Simulation summary

1. bare W(100) surface, one impact of a neutral 25 eV He atom, 0° off-normal, 0 K slab, initial line of flight 1.08 Å from W in the top layer and 1.44 Å from W at z = 1.5 Å, depth z positive into the slab from the outermost host atom: r2SCAN molecular dynamics (remark: one trajectory, not a mean) projectile depth at 0.4 fs -3.32 Å, projectile depth at 2.2 fs -2.67 Å, projectile depth at 4.1 fs -2.02 Å, projectile depth at 6 fs -1.37 Å, projectile depth at 8 fs -0.73 Å, projectile depth at 10.2 fs -0.13 Å
2. reaction TiI4(g) + 3/2 [AlI3]2(g) + 13/2 H2(g) → Al3Ti(s) + 13 HI(g): rev-vdW-DF2 (remark: this method missed its lab check, putting depositions too far uphill) electronic reaction energy ΔEr 12.53 eV, Gibbs free energy of reaction at 200 °C and 1 bar partial pressure of each gas 9.30 eV, Gibbs free energy of reaction at 300 °C and 1 bar partial pressure of each gas 8.72 eV, Gibbs free energy of reaction at 400 °C and 1 bar partial pressure of each gas 8.14 eV
3. cation-codoped polar orthorhombic ZrO2 containing La (12.5% of cation sites) and Nb (12.5% of cation sites), relaxed lattice parameters and positions (zero stress), one Zr24La4Nb4O64 SQS, no configurational averaging: r2SCAN+rVV10 (remark: the polar phase is strongly distorted) crystallographic density 6.041 g/cm³
4. orthorhombic GeSe, substitutional nitrogen impurity at the selenium site: HSE06 dNN(N–Ge) at q = +1 1.77 Å, magnitude of the N displacement from its lattice site for defect charge +1 0.52 Å, dNN(N–Ge) at q = 0 1.86 Å, magnitude of the N displacement from its lattice site for defect charge 0 0.53 Å, dNN(N–Ge) at q = -1 1.90 Å, magnitude of the N displacement from its lattice site for defect charge -1 0.52 Å
5. ferroelectric LiTaO3 (R3c), interstitial Zn: DD-RSH-CAM (remark: a lower state may be missing; the guest may have taken a host atom's site; this method missed its lab check on levels) zero-phonon line energy E_ZPL for capture of a hole by the defect with charge +1 5.92 eV, structural relaxation energy after a defect of charge +1 captures a hole 0.88 eV, mean phonon energy of the q → q + 1 hole-capture transition with q = +1 95 meV, lower bound on the Huang–Rhys factor S for hole capture in charge state +1 9.2, classical barrier ΔEb for non-radiative hole capture in the +1 charge state 7.20 eV, peak photon energy emitted if hole capture by the +1 charge state is radiative 5.04 eV
6. clean α-Al2O3(0001) surface with an adsorbed Ir_4 cluster, adsorbed without reacting with the surface: r2SCAN+rVV10 (remark: this method missed its lab check; the flat form isn't level) energy of the heaped or upright form less the flat-lying form 0.21 eV
7. fluorinated rutile TiO2(110) surface with 5.2 terminal and 5.2 bridging F atoms per nm², etch step *TiF2 + *O + HF(g) + HF(g) → *TiF2-F + *O-H + HF(g) (HF splitting its H-F bond over TiF2 and O, with a second HF as the proton's relay), initial-state bond distances from one Ti at the site: 1.86, 1.90, 1.90 and 2.02 Å to O, 1.97 and 1.97 Å to F, surface cell of 1.15 nm²: ωB97M-V//r2SCAN+rVV10 (remark: not checked against measurements; a better way to the gas may need less; sensitive to the slab's thickness; the surface is metastable, as it has a lower form) overall barrier height with desorption, max(Ej − Ei) for state j after state i 1.31 eV
8. Li2AuGe (F-43m, #216), structure optimized with r2SCAN: HSE06 ρ₀ × λ, isotropic constant electron mean free path 10.9 ×10⁻¹⁶ Ω m²
9. Ruddlesden-Popper Ba2HfO4, (001) film at -2% biaxial strain, space group I4/mmm, the ideal Ruddlesden-Popper cell's axes a ≤ b, single domain at 0 K and fixed strain: LDA (remark: not checked against measurements) effective dielectric constant perpendicular to the film plane over a ±1 MV/cm field range 21.7, induced out-of-plane polarisation at a field of 1 MV/cm 1.83 μC/cm², out-of-plane energy storage density at 1 MV/cm 0.93 J/cm³
10. Rh(OAc)2⁺ + NH2 + 2e⁻ channel in electron ionization of gas-phase Rh(NH2)(OAc)2: r2SCAN-D4//ωB97X-D3(BJ) (remark: not checked against measurements; a ground state's spin is unsure) 0 K thermochemical limit for the reaction 10.36 eV
11. methylated amorphous SiO2 (a model of SiOCH), with 2.8 Si-CH3 and 1.4 OH per nm², carrying the product of O-H* + Ru(PhEt)(Et-chd) → O-Ru(PhEt)(Et-chd·H)*, reaction Ru(PhEt)(Et-chd·H)* + H2 → Ru(Et-chd·H)(H2)* + PhEt (with further changes of bonds), slab cell with a surface area of 1.45 nm²: ωB97M-V//r2SCAN+rVV10 (remark: not checked against measurements; a structure isn't fully relaxed; one patch of a glass that a learned potential made; other bonds change too; the slab may have a lower form) E(adsorbed products) − E(separated reactants) -0.07 eV, reaction energy including product desorption, relative to the separated reactants 0.52 eV, by-product desorption energy 0.59 eV
12. TiN (Fm-3m, #225), free-standing 0.64 nm thick (100) film, 3 atomic layers thick, top surface covered by an ordered hydrogen overlayer at 5.6 atoms nm⁻², T = 300 K, current ∥ [001]: PBEsol on rescaled r2SCAN geometries (remark: not checked against measurements) ballistic conductance per unit width 7.09 G₀/nm, G_ballistic/A 0.871 ×10¹⁵ S/m², ratio of ballistic conductance per cross-sectional area to that of the bulk 0.769, fraction of bulk conductivity at the same constant scattering time 0.666, ballistic conductance normalized to the clean-film value in the same crystallographic direction 0.804
13. Pb2ZrTiO6 (R3m), Nb on Zr's site: DD-RSH-CAM (remark: this method missed its lab check on levels) zero-phonon line energy E_ZPL for capture of a hole by the defect with charge 0 3.24 eV, structural relaxation energy after a defect of charge 0 captures a hole 1.00 eV, mean phonon energy of the q → q + 1 hole-capture transition with q = 0 79 meV, lower bound on the Huang–Rhys factor S for hole capture in charge state 0 12.6, classical barrier ΔEb for non-radiative hole capture in the 0 charge state 1.26 eV, peak photon energy emitted if hole capture by the 0 charge state is radiative 2.24 eV
14. Sn + O dissociation channel of the isolated SnO molecule: CCSD(T)//ωB97X-D3(BJ) (remark: not checked against measurements; an atom's spin-orbit lowering may be too small) bond dissociation energy (BDE) at 0 K 5.48 eV
15. atomic H adsorbed on Sc/Si-terminated ScSi(010) (axes c < a < b): rev-vdW-DF2 q_Bader(ads) -0.64 e, Δφ on adsorption at 1.16 nm² per adsorbate 0.17 eV, upper end of the adsorbate's harmonic vibrational spectrum 931 cm⁻¹
16. 4H-SiC(1-100)/SiO2 interface structure, mean line of the regular Si atoms inside the amorphous SiO2 in a stack: PBEsol on HSE06 geometries (remark: one small model of the interface; the frozen core made Si's shifts 12% too large in test molecules) spread (standard deviation) of initial-state 2p core-level shifts among silicon atoms 0.27 eV
17. tetragonal BaTiO3, substitutional lanthanum impurity at the barium site: DD-RSH-CAM (remark: the perfect host is probably unstable at 0 K) dNN(La–O) at q = +1 2.53 Å, magnitude of the La displacement from its lattice site for defect charge +1 0.18 Å, dNN(La–O) at q = 0 2.48 Å, magnitude of the La displacement from its lattice site for defect charge 0 0.24 Å
18. slab model of the orthorhombic Pbcn Hf0.5Zr0.5O2 (001) surface (free-standing, 6 cation layers), indexed with a = 5.0 Å, b = 5.7 Å, c = 5.2 Å, alternating Hf/Zr layers, coverage of 1 H2O per 28 Å² surface cell on each side: r2SCAN+rVV10 (remark: this method missed its lab check) γ_surf (mean of both faces, relative to the crystal and free H2O at 0 K) 0.8 J/m^2, binding energy per adsorbed H2O relative to the pristine film (negative for favorable binding) -1.928 eV
19. gas-phase dissociative electron attachment e⁻ + Ru(cod)(CO)2 → Ru(CO)2⁻ + cod, cod: 1,5-cyclooctadiene: ωB97M-V//ωB97X-D3(BJ) (remark: not checked against measurements) 0 K thermochemical limit for the reaction 1.47 eV
20. hydrolysis of the Si–Cl bond of SiH3-Cl in water, associative pathway in pure water, 3 extra explicit H2O: PBE0-D3(BJ)/SMD//B3LYP-D4 (remark: this method missed its lab check) relative Gibbs energy of the pre-reactive complex (25 °C, separated reactants as zero) 18.7 kJ/mol, Gibbs energy of the addition intermediate at 25 °C measured from the isolated reactants 13.2 kJ/mol, ΔG(separated reactants → TS2) for Si–Cl bond cleavage with transfer of hydrogen at 25 °C 17.8 kJ/mol, relative Gibbs energy of the post-reaction complex (25 °C, separated reactants as zero) -8.9 kJ/mol
21. CH3CHC(O)CCHC* + O* → CH2CHC(O)CCHC* + OH* on Mo(110): optB88-vdW//rev-vdW-DF2 (remark: the same calculation in rev-vdW-DF2 missed its lab check) activation energy relative to the separately adsorbed reactants 1.44 eV
22. SiOCN glass (H atomic fraction 11%, model stoichiometry Si40O40N18C10H14), one CO2 molecule, at one cell's bottleneck, in a ring of 8 Si, 1 C, 2 N and 5 O atoms, centred 2.17 Å from the nearest atom of the undisturbed glass, closest contact C to H 2.35 Å: r2SCAN on r2SCAN+rVV10 geometries (remark: not checked against measurements; the glass is a bond-switching model; for the intact gas, which may also react with the glass) permeation energy barrier ΔE_perm (top of the easiest pathway through the glass, with the free gas as zero) 0.29 eV, diffusion barrier (highest point on the lowest-barrier path through the glass, relative to the lowest-energy site) 0.45 eV
23. Pbcn-phase HfO2, pinned to the (001) surface mesh of the polar phase at +2% biaxial strain, own lowest-energy film orientation: PBEsol (remark: not checked against measurements) smallest pseudocubic lattice constant 5.118 Å, intermediate pseudocubic lattice parameter 5.333 Å, length of the longest pseudocubic cell edge 5.526 Å
24. (0001) surface of rhenium carrying 3.8 O per nm² on the terrace, etch step *ReO + *O → ReO2(g) (the Re is an adatom, and takes O from the terrace), A = 1.05 nm² per surface cell: r2SCAN+rVV10 (remark: the open-shell product is less sure) zero-point correction to the reaction energy to the separated products -0.05 eV